First-principles data

According to r2SCAN+rVV10, a bilayer of α-In2Se3-type In2S3 (fourfold side down) on α-In2Se3-type In2S3 (fourfold side up) with its upper layer shifted 5/12 of the cell's long diagonal from AcBbA AbBcA stacking (under a vertical pressure of 1 GPa, sites lettered from the bottom, anions in capitals, AcBbA BcCaB is at 1/3) (remark: not checked against measurements; a layer's own planes slip at some shifts, so it may keep its form only by symmetry) has an energy (enthalpy) relative to AcBbA BcCaB stacking of 13.33 meV per unit cell, an interlayer separation measured between the facing planes of atoms of 2.897 Å and a potential step (top vacuum minus bottom vacuum) of 29.1 mV.